DFT results

Task: estimate the r²SCAN result for Si diffusion along the Σ13 (510)[001] symmetric tilt grain boundary in fcc Al (remark: this method missed its lab check).
Answer: segregation energy, E_seg, with respect to the most stable bulk site in Al (negative for attraction) -0.43 eV